First-principles data

Compound & Space group & System & Functional & Remark & Result \\
\hline
Be6NiZn & R-3m & - & PBEsol & - & elastic stiffness constant C33 327.5 GPa; elastic stiffness constant C44 73.55 GPa; ν_VRH 0.261; longitudinal acoustic velocity (polycrystalline average) 7.641 km/s; shear sound speed (polycrystalline) 4.346 km/s; Debye temperature Θ_D from the average sound velocity 697.0 K \\
Ba2InGa3Ge4 & P-4m2 & neutral In-on-Ge antisite (site 3 of 3), 30-atom cell, from the pure elements & PBEsol & - & defect formation enthalpy ΔH_f 0.0 eV \\
Pd2Sn & P-62m & neutral vacancy on the Pd sublattice (VPd) (12-fold site), supercell size: 27 atoms & r²SCAN & - & N(E) within ~0.4 eV of E_F 0.296 states/eV per atom \\
SrCuMnSe3 & P21/m & (010) facet, 7.8 Å thick layer & BEEF-vdW & - & magnetization M 0.7 Bohr magnetons per atom \\
Pd13Ag3 & Amm2 & neutral vacancy on the Pd sublattice (VPd) (site 3 of 7), supercell size: 32 atoms & AM05 & - & N(E) within ~0.4 eV of E_F 1.437 states/eV per atom \\
ZrAu2 & I4/mmm & (100) facet, 5.3 Å thick layer & r2SCAN+SOC & - & electron work function 4.2 eV \\
Mo4Co3 & P6/mmm & - & PBEsol & - & N(E) within ~0.4 eV of E_F 1.107 states/eV per atom; Hill shear modulus 128.7 GPa; Hill-averaged Young's modulus 336.4 GPa; elastic stiffness constant C11 461.0 GPa; elastic stiffness constant C12 248.3 GPa; elastic stiffness constant C13 148.1 GPa \\
Sr4FeSbO8 & Cmmm & neutral vacancy on the O sublattice (VO) (next to 1 Fe), supercell size: 28 atoms & r2SCAN+rVV10 & not the ground state & total spin magnetic moment of the cell 8 μB; maximum atom-resolved spin moment 3.680 μB \\
Tl2MnSnCl6 & R-3 & (11-20) facet, 7.4 Å thick layer & PBEsol & not the ground state; doubtful: the result may have an error that comes from the set-up or the analysis & maximum atom-resolved spin moment 4.225 μB \\
Ta3W2Mo2 & P-1 & (010) facet, 11.9 Å thick layer & PBEsol & - & electron work function 4.2 eV \\
ScZr2Al & P4/mmm & neutral vacancy on the Zr sublattice (VZr), supercell size: 32 atoms & PBEsol & - & N(E) within ~0.4 eV of E_F 0.996 states/eV per atom \\
PtPd & P-6m2 & neutral vacancy on the Pd sublattice (VPd), supercell size: 36 atoms & r²SCAN & - & N(E) within ~0.4 eV of E_F 1.587 states/eV per atom \\
K2TiBr4I2 & C2/m & - & r²SCAN & - & reciprocal of the direction-averaged inverse hole effective mass 1.276 m0 \\
Y3Cu2Zn4 & C2/m & (001) facet, 22.7 Å thick layer & HSE06 & - & N(E) within ~0.2 eV of E_F 0.627 states/eV per atom \\
CuI2O6 & P21 & O-site N (NO) (site 3 of 6), 1 in every 24 substituted & HISS & - & computed gap between the highest occupied and lowest unoccupied levels 3.522 eV; total spin magnetic moment of the cell 5 μB; maximum atom-resolved spin moment 0.819 μB \\
Sc2ZrN2 & R-3m & (11-20) facet, 11.2 Å thick layer & BEEF-vdW & - & electron work function 3.3 eV \\
Ir4Pt2AlCo5 & I4/mmm & - & r²SCAN & doubtful & volume per atom 13 Å³/atom \\
Ta4FePt & P4/mcc & - & r²SCAN & - & N(E) within ~0.4 eV of E_F 0.856 states/eV per atom \\
YGa2Sb & P4/mmm & neutral Y on the Sb site (YSb), supercell size: 32 atoms & r²SCAN & - & N(E) within ~0.4 eV of E_F 0.411 states/eV per atom \\
Sc6Ru5Ge & Immm & - & r2SCAN+D3(BJ)-ATM+SOC & doubtful: it includes the strain energy of another functional's geometry & E_form -0.7 eV per atom \\
HfZr2Ru3 & P-3m1 & (10-10) facet, 3.9 Å thick layer & r²SCAN & - & electron work function 3.7 eV \\
Ca2HfO4 & Pbam & (100) facet, 14.2 Å thick layer & r²SCAN & - & computed electronic band gap 2.9 eV \\
MnPt3O6 & Cmmm & neutral native O interstitial (O_i), relative to the pure elements, supercell of 30 atoms & HSE06 & not the ground state; doubtful: it includes the strain energy of another functional's geometry & defect formation enthalpy ΔH_f 2.8 eV \\
ScTaCr4 & F-43m & Ta-site Mo (MoTa), 12.5% Mo doping & r2SCAN+rVV10 & - & N(E) within ~0.4 eV of E_F 0.567 states/eV per atom \\
Rb2H2SeO2Cl4 & Cmc21 & neutral Li interstitial, 44-atom cell & PBEsol & - & maximum change in position of a host atom 1.260 Å \\
HfZrW2C4 & C2/m & neutral vacancy on the C sublattice (VC) (next to 1 Hf, 3 W and 2 Zr), supercell size: 32 atoms & PBEsol & doubtful: it relaxed to a cell whose proportions differ from the given one's by over 8% & N(E) within ~0.4 eV of E_F 0.312 states/eV per atom \\
Al5P4Sb & Cm & neutral P vacancy (site 3 of 4), 50-atom cell & r²SCAN & - & maximum atom-resolved spin moment 0.126 μB \\
ordered Ge0.75Si0.25 & P-1 & - & GFN1-xTB (tight binding) & - & computed gap between the highest occupied and lowest unoccupied levels 0.123 eV \\
Sc5AlN6 & P-3m1 & - & DSH & - & computed width of the largest electronic gap close to E_F 1.325 eV; computed gap between the highest occupied and lowest unoccupied levels 1.325 eV \\
chalcopyrite copper gallium diselenide & - & Cu-site Hf (HfCu), 1 in every 8 substituted & vdW-DF2 & - & total spin magnetic moment of the cell 0.946 μB; maximum atom-resolved spin moment 0.324 μB \\
Mg4PdAg2Sn & R-3m & neutral vacancy on the Ag sublattice (VAg), supercell size: 32 atoms & r²SCAN & - & average outward displacement of the defect's nearest neighbors -0.027 Å; maximum change in position of a host atom 0.182 Å \\
SnSi2Ge6C & Cm & - & r²SCAN & - & shear sound speed (polycrystalline) 3.429 km/s; Debye temperature Θ_D from the average sound velocity 410.3 K \\